Computed values

a-InGaZnO (In:Ga:Zn = 3:2:1), O atom (bonded to 2 Ga and 1 Zn at 1.79 to 1.95 Å), defect-free, quenched sample 1; HSE06 on r2SCAN geometries (remark: such values missed their lab check; a learned potential made the glass); oxygen-17 quadrupolar coupling C_Q: 4.18 MHz
amorphous InGaZnO4 (cooled at 3 K/ps), O atom (bonded to 1 In, 1 Ga and 2 Zn; 2.96 Å from the defect) at an O vacancy holding one H (charge +1; as H on metal; the missing O was bonded to 2 In, 1 Ga and 1 Zn; nearest metals Ga at 1.6 Å, Zn at 2.0 Å, In at 2.2 Å, In at 2.6 Å and Zn at 3.3 Å); HSE06 on r2SCAN geometries (remark: such values missed their lab check; a learned potential made the glass); oxygen-17 quadrupolar coupling C_Q: 2.16 MHz
In-Ga-O in the amorphous phase (In:Ga at. ratio 1:5), O atom (bonded to 2 In and 1 Ga; 3.40 Å from the defect) at an O vacancy holding two H (charge 0; as two H on metals; the missing O was bonded to 1 In and 3 Ga; nearest metals Ga at 2.1 Å, Ga at 2.1 Å, In at 2.3 Å, Ga at 2.8 Å and In at 3.5 Å); HSE06 on r2SCAN geometries (remark: such values missed their lab check; a learned potential made the glass); oxygen-17 quadrupolar coupling C_Q: 5.76 MHz
amorphous In-Ga-Zn oxide (In:Ga:Zn = 2:1:1), O atom (bonded to 1 In, 1 Ga and 2 Zn; 2.76 Å from the defect) at an O vacancy (charge 0; the missing O was bonded to 2 In and 1 Ga; nearest metals Ga at 1.6 Å, In at 1.9 Å, In at 2.6 Å, Zn at 2.7 Å and Zn at 2.9 Å); LAK on r2SCAN geometries (remark: such values missed their lab check; a learned potential made the glass); oxygen-17 quadrupolar coupling C_Q: -1.46 MHz